Computed values

formula	symmetry	functional	volume per atom [A^3/atom]
trigonal Pt2Si3	P-3m1, #164	AM05	16